First-principles data

Pb3SeSn2Te4 (I4mm, No. 107), under 6 GPa | DFT-r2SCAN | cell parameter a 4.371 Å | lattice constant c 30.88 Å | D_calc 8.155 g/cm³ | mean nearest-neighbour distance 3.042 Å | min. Pb–1NN distance 3.013 Å | longest Pb–neighbour distance in the first coordination sphere 3.204 Å
FeIr5 (Cmmm), +1.2% uniaxial strain along [100] | DFT-r2SCAN | longest Fe–neighbour distance in the first coordination sphere 2.727 Å | mean lateral strain ε_lat -0.362 %
Ca4HIP2 (R-3m, No. 166) | DFT-PBEsol | E_f -1.18 eV per atom
Mg3HgZn2S2Se4 (P1) | GW (G0W0@r2SCAN) | calculated VBM–CBM gap 2.75 eV